r2SCAN+U run on monoclinic KNaV₄O₉·2H₂O (C2/c) finished: stiffness matrix element C11 = 115 GPa, stiffness matrix element C12 = 20.5 GPa, stiffness matrix element C13 = 40.1 GPa, stiffness matrix element C22 = 52.1 GPa, stiffness matrix element C23 = 34.5 GPa, stiffness matrix element C33 = 135 GPa
r2SCAN meta-GGA run on BaMg2AgIn (I4mm) (remark: elastically unstable) finished: stiffness matrix element C11 = 33.6 GPa, stiffness matrix element C12 = 40.6 GPa, stiffness matrix element C13 = 36.7 GPa, stiffness matrix element C33 = 40.8 GPa, stiffness matrix element C44 = 19.6 GPa, stiffness matrix element C66 = 13.0 GPa
r2SCAN+rVV10 run on triclinic C₂₆H₂₄N₂O₄ (P1̄) finished: stiffness matrix element C45 = 2.5 GPa, stiffness matrix element C46 = 7.1 GPa, stiffness matrix element C56 = 5.7 GPa
r2SCAN meta-GGA run on Cr3CoB3 (Cmcm) finished: stiffness matrix element C44 = 212 GPa, stiffness matrix element C55 = 251 GPa, stiffness matrix element C66 = 228 GPa
r2SCAN meta-GGA run on monoclinic V₅Te₄ (C2/m) finished: stiffness matrix element C11 = 100 GPa, stiffness matrix element C12 = 31.3 GPa, stiffness matrix element C13 = 10.9 GPa, stiffness matrix element C22 = 134 GPa, stiffness matrix element C23 = 22.2 GPa, stiffness matrix element C33 = 116 GPa
r2SCAN+rVV10 run on trigonal SbSe₂ (P3̄m1) finished: stiffness matrix element C11 = 84.7 GPa, stiffness matrix element C12 = 40.9 GPa, stiffness matrix element C13 = 14.8 GPa, stiffness matrix element C33 = 31.0 GPa, stiffness matrix element C44 = 7.1 GPa, stiffness matrix element C14 = -5.5 GPa
r2SCAN meta-GGA run on monoclinic Pd₈Pt₂Ga (C2/m) finished: stiffness matrix element C46 = -3.9 GPa
r2SCAN+rVV10 run on KEuGeS4 (P21) finished: stiffness matrix element C44 = 9.8 GPa, stiffness matrix element C55 = 14.2 GPa, stiffness matrix element C66 = 15.7 GPa, stiffness matrix element C15 = -8.5 GPa, stiffness matrix element C25 = -2.2 GPa, stiffness matrix element C35 = 1.3 GPa
r2SCAN meta-GGA run on tetragonal La₂ScAu₄Al₃ (P4̄m2) finished: stiffness matrix element C11 = 143 GPa, stiffness matrix element C12 = 56.4 GPa, stiffness matrix element C13 = 81.0 GPa, stiffness matrix element C33 = 122 GPa, stiffness matrix element C44 = 26.2 GPa, stiffness matrix element C66 = 32.7 GPa
r2SCAN meta-GGA run on V4WMo (F-43m) finished: stiffness matrix element C11 = 366 GPa, stiffness matrix element C12 = 173 GPa, stiffness matrix element C44 = 88.0 GPa
r2SCAN meta-GGA run on orthorhombic Ca₂MnS₃ (Pnma) finished: stiffness matrix element C44 = 21.4 GPa, stiffness matrix element C55 = 34.2 GPa, stiffness matrix element C66 = 35.6 GPa
r2SCAN meta-GGA run on tetragonal Sc₄NiCu₃ (P4/mmm) finished: stiffness matrix element C11 = 153 GPa, stiffness matrix element C12 = 72.9 GPa, stiffness matrix element C13 = 77.2 GPa, stiffness matrix element C33 = 146 GPa, stiffness matrix element C44 = 48.2 GPa, stiffness matrix element C66 = 47.8 GPa
r2SCAN meta-GGA run on monoclinic La₃Au₂Ge₂ (C2/m) finished: stiffness matrix element C11 = 102 GPa, stiffness matrix element C12 = 59.7 GPa, stiffness matrix element C13 = 56.0 GPa, stiffness matrix element C22 = 113 GPa, stiffness matrix element C23 = 59.5 GPa, stiffness matrix element C33 = 92.8 GPa
r2SCAN meta-GGA run on V6MnRh (Amm2) finished: stiffness matrix element C11 = 258 GPa, stiffness matrix element C12 = 72.5 GPa, stiffness matrix element C13 = 146 GPa, stiffness matrix element C22 = 312 GPa, stiffness matrix element C23 = 68.7 GPa, stiffness matrix element C33 = 263 GPa
r2SCAN+U+rVV10 run on monoclinic MoF₅ (C2/m) finished: stiffness matrix element C46 = 0.9 GPa
r2SCAN+rVV10 run on CaPb2O2Br2 (C2/m) finished: stiffness matrix element C44 = 19.9 GPa, stiffness matrix element C55 = 6.5 GPa, stiffness matrix element C66 = 19.7 GPa, stiffness matrix element C15 = -1.9 GPa, stiffness matrix element C25 = -2.7 GPa, stiffness matrix element C35 = -6.2 GPa
r2SCAN meta-GGA run on monoclinic Ba₂SrWO₆ (C2/m) finished: stiffness matrix element C46 = -8.3 GPa
r2SCAN meta-GGA run on Sc4SiTeSe2 (P2/m) finished: stiffness matrix element C11 = 138 GPa, stiffness matrix element C12 = 43.0 GPa, stiffness matrix element C13 = 49.3 GPa, stiffness matrix element C22 = 142 GPa, stiffness matrix element C23 = 52.6 GPa, stiffness matrix element C33 = 132 GPa
r2SCAN meta-GGA run on monoclinic Sr₂PdRhO₆ (C2/m) finished: stiffness matrix element C11 = 259 GPa, stiffness matrix element C12 = 92.7 GPa, stiffness matrix element C13 = 145 GPa, stiffness matrix element C22 = 260 GPa, stiffness matrix element C23 = 114 GPa, stiffness matrix element C33 = 248 GPa
r2SCAN meta-GGA run on tetragonal NiPdZn₆ (P4/mmm) finished: stiffness matrix element C11 = 158 GPa, stiffness matrix element C12 = 119 GPa, stiffness matrix element C13 = 123 GPa, stiffness matrix element C33 = 153 GPa, stiffness matrix element C44 = 73.6 GPa, stiffness matrix element C66 = 73.6 GPa
r2SCAN+rVV10 run on triclinic C₁₁H₁₂ClN₃O (P1̄) finished: stiffness matrix element C11 = 19.5 GPa, stiffness matrix element C12 = 6.2 GPa, stiffness matrix element C13 = 11.6 GPa, stiffness matrix element C22 = 32.1 GPa, stiffness matrix element C23 = 15.0 GPa, stiffness matrix element C33 = 30.3 GPa
r2SCAN meta-GGA run on orthorhombic DyCoGe (Pnma) finished: stiffness matrix element C44 = 85.6 GPa, stiffness matrix element C55 = 68.7 GPa, stiffness matrix element C66 = 71.4 GPa
r2SCAN meta-GGA run on MgAg6Zn (P-6m2) finished: stiffness matrix element C11 = 140 GPa, stiffness matrix element C12 = 81.9 GPa, stiffness matrix element C13 = 63.0 GPa, stiffness matrix element C33 = 164 GPa, stiffness matrix element C44 = 19.0 GPa
r2SCAN meta-GGA run on monoclinic LaRhF₇ (P2₁/c) finished: stiffness matrix element C46 = -19.8 GPa
r2SCAN meta-GGA run on orthorhombic Hf₂FeSi (Cmcm) finished: stiffness matrix element C11 = 182 GPa, stiffness matrix element C12 = 74.9 GPa, stiffness matrix element C13 = 154 GPa, stiffness matrix element C22 = 290 GPa, stiffness matrix element C23 = 83.0 GPa, stiffness matrix element C33 = 249 GPa
r2SCAN meta-GGA run on orthorhombic HfCoB₄ (Cmmm) finished: stiffness matrix element C11 = 601 GPa, stiffness matrix element C12 = 135 GPa, stiffness matrix element C13 = 98.0 GPa, stiffness matrix element C22 = 589 GPa, stiffness matrix element C23 = 137 GPa, stiffness matrix element C33 = 406 GPa
r2SCAN meta-GGA run on orthorhombic Y₅Ge₄ (Cmce) finished: stiffness matrix element C11 = 163 GPa, stiffness matrix element C12 = 35.1 GPa, stiffness matrix element C13 = 35.9 GPa, stiffness matrix element C22 = 149 GPa, stiffness matrix element C23 = 34.8 GPa, stiffness matrix element C33 = 150 GPa
r2SCAN meta-GGA run on meisserite (Na₅UO₂(HSO₄)(SO₄)₃·H₂O) finished: stiffness matrix element C11 = 50.1 GPa, stiffness matrix element C12 = 21.8 GPa, stiffness matrix element C13 = 24.9 GPa, stiffness matrix element C22 = 72.7 GPa, stiffness matrix element C23 = 22.2 GPa, stiffness matrix element C33 = 85.5 GPa
r2SCAN meta-GGA run on cubic MgNiRuGe (F4̄3m) finished: stiffness matrix element C11 = 227 GPa, stiffness matrix element C12 = 143 GPa, stiffness matrix element C44 = 84.0 GPa
r2SCAN meta-GGA run on orthorhombic La₂CuIn₃ (Pmm2) finished: stiffness matrix element C44 = 38.3 GPa, stiffness matrix element C55 = 39.0 GPa, stiffness matrix element C66 = 42.1 GPa
r2SCAN+U run on rhombohedral MnTi₂GeO₆ (R3) finished: stiffness matrix element C15 = 2.5 GPa
r2SCAN+rVV10 run on monoclinic AgAuTe₂S₂ (P2/c) finished: stiffness matrix element C46 = -6.5 GPa